First-principles data

With DFT-HSE06, we obtain for a random solid solution of AgIn0.233Al0.767O2 (R-3m, rhombohedral) a calculated band gap of 2.50 eV.